Calculated properties

monoclinic hafnium dioxide, Cu interstitial next to Mg on the Hf site, charge 0, spin 1/2, about C1 symmetry, nucleus: Hf with 7 O at 2.00 to 2.28 Å, 3.77 Å from the atom with the most spin / DD-PBE0 on HSE06 geometries / net spin within the atom's Voronoi cell: 0.003 electrons